{"compound": "ZnGeO3", "space_group": "#155", "system": "constrained to the NiGeO3 lattice", "method": "r2SCAN", "polycrystalline shear modulus in the Voigt-Reuss-Hill approximation [GPa]": 86.94, "modulus of elasticity (Hill average) [GPa]": 232.8, "C11 [GPa]": 379.0, "C12 [GPa]": 219.1, "C13 [GPa]": 146.7}
{"compound": "NiAl2", "space_group": "#225", "system": "constrained to the PdAl2 lattice", "method": "PET-OMat-S (machine-learned potential)", "polycrystalline shear modulus in the Voigt-Reuss-Hill approximation [GPa]": 38.75, "modulus of elasticity (Hill average) [GPa]": 95.72, "C11 [GPa]": 105.8, "C12 [GPa]": 37.41, "C44 [GPa]": 42.11, "Poisson's ratio (Voigt–Reuss–Hill average)": 0.235}